Within r2SCAN, trigonal TiNi3Al2 (P-3m1) is found to have a principal EFG component V_zz at the Ti site of 0.70 ×10²¹ V/m², a η of the EFG at Ti of 0.00, a magnitude of the Ti quadrupole coupling constant of 4.20 MHz and a highest NQR transition frequency for Ti of 0.901 MHz.

cubic Y3Co8 (Im-3m) was studied in r2SCAN, where its principal EFG component V_zz at the Y site equals 6.63 ×10²¹ V/m² and its η of the EFG at Y equals 0.00.

Within r2SCAN, orthorhombic Y2Si(PO4)2(P2O7) (P21212) is found to have a principal EFG component V_zz at the Y site of 3.94 ×10²¹ V/m², a η of the EFG at Y of 0.63, a principal EFG component V_zz at the Si site of -0.90 ×10²¹ V/m² and a η of the EFG at Si of 0.61.

calcium ferrite (CaFe2O4) was studied in r2SCAN+U, where its principal EFG component V_zz at the Ca site equals -1.29 ×10²¹ V/m², its η of the EFG at Ca equals 0.22, its magnitude of the Ca quadrupole coupling constant equals 1.27 MHz and its highest NQR transition frequency for Ca equals 0.271 MHz.

Within r2SCAN+U, monoclinic Sr4ScMoO8 (P2/m) is found to have a principal EFG component V_zz at the Sc site of -1.57 ×10²¹ V/m², a η of the EFG at Sc of 0.07, a magnitude of the Sc quadrupole coupling constant of 8.35 MHz, a highest NQR transition frequency for Sc of 1.79 MHz, a principal EFG component V_zz at the Mo site of -13.8 ×10²¹ V/m² and a η of the EFG at Mo of 0.55.

C13H12CuN2O8 (P-1) was studied in r2SCAN+rVV10, where its principal EFG component V_zz at the Cu site equals -11.8 ×10²¹ V/m², its η of the EFG at Cu equals 0.74, its magnitude of the Cu quadrupole coupling constant equals 62.8 MHz and its highest NQR transition frequency for Cu equals 34.1 MHz.

Within r2SCAN+rVV10, monoclinic RaCm2Si2S8 (Cc) is found to have a principal EFG component V_zz at the Ra site of 13.7 ×10²¹ V/m² and a η of the EFG at Ra of 0.36.

cubic Cs4Ca3PuCl12 (Im-3m) was studied in r2SCAN+U, where its principal EFG component V_zz at the Cs site equals 1.45 ×10²¹ V/m², its η of the EFG at Cs equals 0.00, its magnitude of the Cs quadrupole coupling constant equals 0.120 MHz, its highest NQR transition frequency for Cs equals 0.026 MHz, its principal EFG component V_zz at the Ca site equals -0.91 ×10²¹ V/m² and its η of the EFG at Ca equals 0.02.

rhombohedral Ca2Zn17 (R-3m) was studied in r2SCAN, where its principal EFG component V_zz at the Ca site equals 0.05 ×10²¹ V/m², its η of the EFG at Ca equals 0.00, its magnitude of the Ca quadrupole coupling constant equals 0.049 MHz and its highest NQR transition frequency for Ca equals 0.011 MHz.

Within r2SCAN, hexagonal CaPdAl9 (P63/mmc) is found to have a principal EFG component V_zz at the Ca site of -0.91 ×10²¹ V/m², a η of the EFG at Ca of 0.00, a magnitude of the Ca quadrupole coupling constant of 0.895 MHz, a highest NQR transition frequency for Ca of 0.192 MHz, a principal EFG component V_zz at the Pd site of -1.79 ×10²¹ V/m² and a η of the EFG at Pd of 0.00.

monoclinic Ca2Ti3O8 (C2/m) was studied in r2SCAN, where its principal EFG component V_zz at the Ca site equals -2.73 ×10²¹ V/m², its η of the EFG at Ca equals 0.01, its magnitude of the Ca quadrupole coupling constant equals 2.69 MHz and its highest NQR transition frequency for Ca equals 0.577 MHz.

monoclinic Sm2Mo2C3 (C2/m) was studied in r2SCAN, where its principal EFG component V_zz at the Mo site equals -5.18 ×10²¹ V/m², its η of the EFG at Mo equals 0.08, its magnitude of the Mo quadrupole coupling constant equals 2.76 MHz and its highest NQR transition frequency for Mo equals 0.826 MHz.

orthorhombic TaNiRuRh (Pmmm) was studied in r2SCAN, where its principal EFG component V_zz at the Rh site equals 4.68 ×10²¹ V/m² and its η of the EFG at Rh equals 0.37.

orthorhombic Sc2TiCo2 (Immm) was studied in r2SCAN, where its principal EFG component V_zz at the Sc site equals -2.43 ×10²¹ V/m², its η of the EFG at Sc equals 0.77, its magnitude of the Sc quadrupole coupling constant equals 12.9 MHz, its highest NQR transition frequency for Sc equals 2.59 MHz, its principal EFG component V_zz at the Ti site equals 4.67 ×10²¹ V/m² and its η of the EFG at Ti equals 0.47.

RhSbTe (P21/c) was studied in r2SCAN, where its principal EFG component V_zz at the Rh site equals -2.01 ×10²¹ V/m², its η of the EFG at Rh equals 0.63, its principal EFG component V_zz at the Sb site equals 30.0 ×10²¹ V/m², its η of the EFG at Sb equals 0.06, its magnitude of the Sb quadrupole coupling constant equals 394 MHz and its highest NQR transition frequency for Sb equals 118 MHz.

monoclinic Na2Li3IrO6 (C2/m) was studied in r2SCAN, where its principal EFG component V_zz at the Na site equals -0.43 ×10²¹ V/m², its η of the EFG at Na equals 0.80, its magnitude of the Na quadrupole coupling constant equals 1.08 MHz and its highest NQR transition frequency for Na equals 0.597 MHz.

Within r2SCAN+rVV10, triclinic C20H40CuN6O8 (P-1) is found to have a principal EFG component V_zz at the Cu site of -10.4 ×10²¹ V/m², a η of the EFG at Cu of 0.13, a magnitude of the Cu quadrupole coupling constant of 55.5 MHz and a highest NQR transition frequency for Cu of 27.8 MHz.

monoclinic KNa2BiI6 (C2) was studied in r2SCAN+rVV10, where its principal EFG component V_zz at the K site equals 0.68 ×10²¹ V/m², its η of the EFG at K equals 0.06, its magnitude of the K quadrupole coupling constant equals 0.986 MHz, its highest NQR transition frequency for K equals 0.493 MHz, its principal EFG component V_zz at the Bi site equals -6.11 ×10²¹ V/m² and its η of the EFG at Bi equals 0.08.

Within r2SCAN, Pb2TmSbO6 (R-3) is found to have a principal EFG component V_zz at the O site of 6.05 ×10²¹ V/m², a η of the EFG at O of 0.19, a magnitude of the O quadrupole coupling constant of 3.74 MHz and a highest NQR transition frequency for O of 1.12 MHz.

Within r2SCAN, tetragonal NbO2 (niobium(IV) oxide) (I41/a) is found to have a principal EFG component V_zz at the Nb site of -3.25 ×10²¹ V/m², a η of the EFG at Nb of 0.82, a magnitude of the Nb quadrupole coupling constant of 25.1 MHz and a highest NQR transition frequency for Nb of 3.95 MHz.

layered lithium chromite (R-3m) was studied in r2SCAN+U, where its principal EFG component V_zz at the Li site equals 0.034 ×10²¹ V/m², its η of the EFG at Li equals 0.08, its magnitude of the Li quadrupole coupling constant equals 0.032 MHz, its highest NQR transition frequency for Li equals 0.016 MHz, its principal EFG component V_zz at the Cr site equals -0.31 ×10²¹ V/m² and its η of the EFG at Cr equals 0.61.

Ca2Rh3IrSn4 (P-4m2) was studied in r2SCAN, where its principal EFG component V_zz at the Ca site equals 0.56 ×10²¹ V/m², its η of the EFG at Ca equals 0.46, its magnitude of the Ca quadrupole coupling constant equals 0.552 MHz and its highest NQR transition frequency for Ca equals 0.116 MHz.

Within r2SCAN+U, cubic ZnCoAl4O8 (F-43m) is found to have a principal EFG component V_zz at the Zn site of 0.00 ×10²¹ V/m², a principal EFG component V_zz at the Co site of 0.009 ×10²¹ V/m², a η of the EFG at Co of 0.00, a magnitude of the Co quadrupole coupling constant of 0.091 MHz, a highest NQR transition frequency for Co of 0.020 MHz and a principal EFG component V_zz at the Al site of -0.93 ×10²¹ V/m².

tetragonal MgTiPd14 (P4/mmm) was studied in r2SCAN, where its principal EFG component V_zz at the Mg site equals -0.04 ×10²¹ V/m², its principal EFG component V_zz at the Ti site equals -1.02 ×10²¹ V/m², its η of the EFG at Ti equals 0.00, its magnitude of the Ti quadrupole coupling constant equals 6.11 MHz and its highest NQR transition frequency for Ti equals 1.31 MHz.

orthorhombic Sr2Zn2Al (Immm) was studied in r2SCAN, where its principal EFG component V_zz at the Sr site equals 2.14 ×10²¹ V/m², its η of the EFG at Sr equals 0.93, its magnitude of the Sr quadrupole coupling constant equals 15.7 MHz, its highest NQR transition frequency for Sr equals 2.43 MHz, its principal EFG component V_zz at the Zn site equals -3.93 ×10²¹ V/m² and its η of the EFG at Zn equals 0.59.

Within r2SCAN, Pd12Au3Ge (P4/mmm) is found to have a principal EFG component V_zz at the Ge site of -2.58 ×10²¹ V/m², a η of the EFG at Ge of 0.00, a magnitude of the Ge quadrupole coupling constant of 12.2 MHz and a highest NQR transition frequency for Ge of 2.04 MHz.

Na4PoS (I41/amd) was studied in r2SCAN+rVV10, where its principal EFG component V_zz at the S site equals 0.59 ×10²¹ V/m², its η of the EFG at S equals 0.00, its magnitude of the S quadrupole coupling constant equals 0.990 MHz and its highest NQR transition frequency for S equals 0.495 MHz.

Within r2SCAN, tetragonal NaAuO (I4/mmm) is found to have a principal EFG component V_zz at the Na site of -1.53 ×10²¹ V/m², a η of the EFG at Na of 0.48, a magnitude of the Na quadrupole coupling constant of 3.86 MHz, a highest NQR transition frequency for Na of 2.00 MHz, a principal EFG component V_zz at the O site of -11.1 ×10²¹ V/m² and a η of the EFG at O of 0.27.

Within r2SCAN, orthorhombic La2NiAg3 (Pmm2) is found to have a principal EFG component V_zz at the Ni site of -5.54 ×10²¹ V/m², a η of the EFG at Ni of 0.78, a magnitude of the Ni quadrupole coupling constant of 21.7 MHz and a highest NQR transition frequency for Ni of 11.9 MHz.

Within r2SCAN+rVV10, BaPd2Bi2 (P4/nmm) is found to have a principal EFG component V_zz at the Ba site of 0.72 ×10²¹ V/m², a η of the EFG at Ba of 0.00, a magnitude of the Ba quadrupole coupling constant of 4.09 MHz and a highest NQR transition frequency for Ba of 2.04 MHz.

monoclinic InTa5S8 (C2/m) was studied in r2SCAN, where its principal EFG component V_zz at the In site equals 5.82 ×10²¹ V/m², its η of the EFG at In equals 0.08, its magnitude of the In quadrupole coupling constant equals 109 MHz and its highest NQR transition frequency for In equals 18.1 MHz.

orthorhombic Ta3V2W (Cmmm) was studied in r2SCAN, where its principal EFG component V_zz at the W site equals 3.81 ×10²¹ V/m² and its η of the EFG at W equals 0.76.